Task: estimate the r2SCAN+rVV10 result for Zr2InN (space group P63/mmc) (face: (0 0 1)).
Answer: γ_(001) for the most stable termination 1.52 J/m2 and WF of the (001) termination with the lowest surface energy 4.07 eV

Q: What does r2SCAN+rVV10 give for AgSn$_3$Se$_4$ (silver tin selenide) (space group Cmmm, orthorhombic)?
A: The mean atomic volume is 24.7 Å3/atom.

Task: estimate the DFT-r2SCAN result for the (1 0 1) surface of NiRhAs (nickel rhodium arsenide) (space group Pnma, orthorhombic) (ISPIN = 1).
Answer: workfunction 4.90 eV

Task: estimate the r2SCANh result for Ca24ZrTi3O32 (space group Pm-3m).
Answer: mean atomic volume 14.0 Å3/atom

Q: What does DFT-r2SCAN give for the (1 0 0) surface of orthorhombic La$_2$CoO$_4$?
A: The specific surface energy is 0.96 J/m2.

Q: What does DFT-r2SCAN give for Hf$_2$Al intermetallic (space group I4/mcm, tetragonal) (face: (0 0 1))?
A: The γ_(001) for the most stable termination is 1.95 J/m2.

Q: What does DFT-r2SCAN give for the (2 1 0) surface of Ta$_2$NbRe intermetallic (space group Fm$\bar{3}$m, cubic)?
A: The specific surface energy is 3.14 J/m2.

Q: What does r2SCAN+rVV10 give for tetragonal lead titanium oxide?
A: The ΔH$_f$ is -2.60 eV atom⁻¹.
In experiments on it, the formation enthalpy is -1145.2 kJ/mol, or -2.3738 eV/atom (tetragonal, 298 K).